When the band of the Si-C stretch of CH3 bonded to Si (mixed with the skeletal bend at Si bonded to C, two N and O; one mode per cell) at the reacting site after the step O-H* + SiMe2(NMe2)2 → O-SiMe(NMe2)2* + CH4 on hydroxylated α-cristobalite SiO$_{2}$(101) (single silanols, 4.9 OH/nm²) (1.6 nm² supercell) is calculated with r²SCAN+rVV10 (remark: the product may have lower forms), the bond length averaged over the stretching bonds is 1.854 Å, the Cartesian spring constant between the bonded atoms along the internuclear axis is 15.5 eV/Å² and the assigned motion's contribution to the vibrational band is 43 %.
We ran r²SCAN+rVV10 on rescaled r²SCAN geometries on the N–vacancy complex in Al (Fm$\bar{3}$m) (exposed to N$_{2}$ gas at 1 bar, equilibrium vacancy population, compound formation suppressed) (remark: not checked against measurements; a site further from the vacancy may bind it more) and found that its log₁₀ solubility of N (N/host atomic ratio) at 100 °C is -2.2, its log₁₀ solubility of N (N/host atomic ratio) at 400 °C is -2.7 and its log₁₀ solubility of N (N/host atomic ratio) at 800 °C is -2.8.
We ran r²SCAN-D4//ωB97X-D3(BJ) on the gas-phase ion-pair formation e⁻ + NbF5 → NbF4⁺ + F⁻ + e⁻ (remark: not checked against measurements) and found that its reaction threshold energy from thermochemistry at 0 K is 10.23 eV.
When the aqueous ligand substitution [CoCl$_{4}$(H$_{2}$O)$_{2}$]⁻ + Cl⁻ → [CoCl$_{5}$(H$_{2}$O)]²⁻ + H$_{2}$O is calculated with PBE0-D3(BJ)/SMD//B3LYP-D4 with 12 explicit outer waters (remark: the same calculation in ωB97M-V/SMD missed its lab check; the method's mean absolute error on like measurements is 2.2 log units; a closed shell was kept, though an open one is lower; a species may have a lower form), the common logarithm of the equilibrium binding constant at 25 °C is -6.3.
We ran rev-vdW-DF2//r²SCAN+rVV10 on MoCl5 adsorbed on a full inhibitor layer of bis(dimethylamino)dimethylsilane (bound by SiMe2(NMe2)2 → SiC4H12N* + C2H6N*; 1.3 per nm²) on bare W(110) (1.48 nm² cell) (remark: not checked against measurements; the adsorbed precursor is ionized, so this holds only at about one per cell) and found that its adsorption energy for molecular (undissociated) adsorption, negative if favorable is -1.63 eV.
When tetragonal (P42/nmc) HfO2 with Nd on 18.8% of the cation sites and compensating vacancies on 4.69% of the O sites (stress-free, one quasi-random Hf26Nd6O61 cell) is calculated with r²SCAN+rVV10 (remark: the tetragonal cell is distorted, and is tetragonal only on average; nearer to cubic than to tetragonal), the average Bader charge per Nd atom is 2.22 e, the average Bader charge per Hf atom is 2.72 e and the average Bader charge per O atom is -1.38 e.
When the gas-phase protolysis Ir(acac)(CO)2 + H2O2 → Ir(OOH)(CO)2 + Hacac (Hacac: acetylacetone (enol), acac: acetylacetonate) is calculated with transition-state theory with Eckart tunneling on ωB97M-V//ωB97X-D3(BJ) (remark: this method missed its lab check on rates; part of the path wasn't followed, so the barrier may be higher), the log10 of the ratio of reaction rate to collision rate at 100 °C in the high-pressure limit is -13.1, the log10 of the ratio of reaction rate to collision rate at 200 °C in the high-pressure limit is -10.1, the log10 of the ratio of reaction rate to collision rate at 300 °C in the high-pressure limit is -8.9 and the log10 of the ratio of reaction rate to collision rate at 400 °C in the high-pressure limit is -8.3.
When a Mg-on-Al substitution in Al$_{7}$BN$_{8}$ (Cm) (ordered-alloy cell, site 4b, N coordination number 4, mean interatomic distance to these N atoms 1.90 Å) is calculated with DD-RSH-CAM (remark: a lower state may be missing; this method missed its lab check), the lowest thermodynamically stable charge state is -1 e.
When CH$_{2}$C(O)CCO adsorbed on the Ir(211) surface is calculated with RPBE//rev-vdW-DF2 (remark: the same calculation in rev-vdW-DF2 missed its lab check), the energy of formation from CH$_{4}$(g), H$_{2}$O(g) and H$_{2}$(g) is 6.42 eV.
We ran transition-state theory on rev-vdW-DF2//r²SCAN+rVV10 on the reaction O-H* + HfCp2Me2 → O-Hf(C5H5)2Me* + CH4 (HfCp2Me2 = bis(cyclopentadienyl)dimethylhafnium) on a-Al$_{2}$O$_{3}$ (7.2 OH/nm²) (at a gas pressure of 10 Pa, in a 1.11 nm² simulation cell) (remark: this method missed its lab check on sticking probabilities; includes a surface proton's move; one patch of a glass that a learned potential made; the slab has a lower form) and found that its log10 of net reaction events per site per second at 150 °C, disregarding competing reactions is 3.8, its log10 of net reaction events per site per second at 250 °C, disregarding competing reactions is 2.8, its log10 of net reaction events per site per second at 350 °C, disregarding competing reactions is 1.9 and its log10 of net reaction events per site per second at 450 °C, disregarding competing reactions is 1.3.
We ran r²SCAN (VASP) on hcp Ti (remark: not checked against measurements; the lattice has imaginary phonons at 295 K in one or more functionals) and found that its S$_{F}$, summed over both spins is 25.4 Å⁻², its Fermi velocity averaged over the Fermi surface is 3.75 ×10⁵ m/s and its N(E$_{F}$) is 0.774 states/(eV atom).
We ran r²SCAN on a Ga atom (neighbours O at 1.89, 1.91, 1.92, 1.93 and 2.13 Å; nearest metal Zn at 2.78 Å; 4.65 Å from the defect) at an O vacancy (charge +1; the missing O was bonded to 3 Ga; nearest metals Ga at 1.8 Å, Ga at 2.0 Å, Ga at 2.3 Å, Ga at 3.2 Å and Ga at 3.7 Å) in a-Ga-Zn-O (cation ratio Ga:Zn = 5:1) (remark: not checked against measurements; a learned potential made the glass; this method's Ga and In couplings were 30 to 70% too small in two measured radicals; the isotropic part lacks core polarization; this form is never the stable one in HSE06) and found that its isotropic component of the ⁶⁹Ga hyperfine coupling tensor is 64.6 MHz, its smallest-magnitude principal value of the ⁶⁹Ga hyperfine tensor is 61.9 MHz, its principal ⁶⁹Ga hyperfine coupling constant of intermediate magnitude is 62.1 MHz and its largest-magnitude principal value of the ⁶⁹Ga hyperfine tensor is 69.9 MHz.
We ran HSE06 on r²SCAN geometries on an O atom (bonded to 3 In and 1 Ga; 2.97 Å from the defect) at an O vacancy holding one H (charge +1; as H on metal; the missing O was bonded to 2 In and 1 Ga; nearest metals Ga at 1.6 Å, In at 2.2 Å, In at 2.6 Å, In at 3.2 Å and In at 3.6 Å) in amorphous oxide with a metal composition of In:Ga:Zn = 3:1:1 (remark: such values missed their lab check; a learned potential made the glass) and found that its oxygen-17 quadrupolar coupling C_Q is -1.85 MHz.
We ran r²SCAN+rVV10 on 6-atom rhodium cluster on the (111) surface of silver (unreacted with the surface) (remark: this method missed its lab check; the program warned about an electronic state) and found that its energy of the heaped or upright form less the flat-lying form is 0.16 eV.
We ran rev-vdW-DF2 on the band of the antisymmetric C-H stretch of CH2 bonded to C and S (mixed with the antisymmetric C-H stretch of CH3 bonded to C; one mode per cell) at the reacting site after the step OH* + EtSH → SEt* + H2O on hydroxylated monoclinic HfO2(-111), with 2.3 terminal OH and 2.3 bridging OH per nm² (1.3 nm² cell) (remark: the product may have lower forms) and found that its bond length averaged over the stretching bonds is 1.100 Å.
We ran r²SCAN+rVV10 on AlN(10-10), with one F on each top Al and one H on each top N, after adsorbing 4.3 HF per nm² (surface unit cell of 0.93 nm²) (remark: a rebuilt layer, which a real surface needn't reach) and found that its pre-modification mean Bader charge, lifted surface N bonded to 2 added H is -2.09 e, its mean Bader charge after the modification, lifted surface N bonded to 2 H of the added atoms is -1.25 e, its mean interatomic distance r(N–Al) in the unmodified structure for back bonds that remain intact when surface N binds 2 added H and is lifted is 1.893 Å and its mean intact N–Al back-bond length after modification for a raised surface N atom bound to 2 added H is 1.995 Å.